Computed values

## gaseous Ag(Me-amd), name: (N,N'-dimethylacetamidinato)silver
ωB97M-V without VV10//ωB97X-D3(BJ) results
remark: not checked against measurements
average static electronic dipole polarizability: 14.2 Å^3